First-principles data

With MACE-MPA-0 (machine-learned potential), we obtain for Ti3Cu (Pm-3n) a Hill-averaged shear modulus GH of 54.17 GPa, a Hill-averaged Young's modulus of 140.3 GPa, an elastic constant C11 of 177.9 GPa, an elastic constant C12 of 82.09 GPa, an elastic constant C44 of 58.80 GPa and a Hill-averaged Poisson ratio of 0.295.